Computed values

crystal & space group & system & method & result & lab value \\
\hline
ordered Mg0.5Zn0.5O & Pmn21, No. 31 & (100) surface plane, 5.0 Å film & PBE+D3 & electron affinity χ 3.60 eV & - \\
δ-caesium lead iodide & - & - & HSE06@PBE & calculated E_g^dir 3.176 eV & - \\
Zn3STe2 & P3m1, No. 156 & (11-20) surface plane, 6.2 Å film & PBEsol & surface energy σ 0.31 J m-2 & - \\
lead(II) selenide (PbSe) & Cmcm, No. 63 & - & HSE06@PBE & calculated E_g^dir 1.144 eV & PbSe (rocksalt, Fm-3m): smallest direct gap = 0.29 eV (300 K) \\